Computed values

Within PW91, the (11-20) surface plane of trigonal Ge4Si3C (P3m1, no. 156) (5.7 Å film) (remark: doubtful: it includes the strain energy of another functional's geometry) is found to have a surface energy per unit area of 0.76 J/m2.
The (0001) surface plane of α-Rh2O3 (9.2 Å film) was studied in DFT-r2SCAN (remark: doubtful: it includes the strain energy of another functional's geometry), where its surface energy per unit area equals 1.58 J/m2.
Within DFT-PBE, the (110) surface plane of tetragonal AgRu3 (P4/mmm, no. 123) (5.7 Å film) (remark: doubtful: it includes the strain energy of another functional's geometry) is found to have a surface energy per unit area of 2.15 J/m2.
The (11-20) surface plane of rhombohedral BiTlTe2 (R-3m, no. 166) (11.2 Å film) was studied in DFT-PBE (remark: doubtful: it includes the strain energy of another functional's geometry), where its surface energy per unit area equals 0.33 J/m2.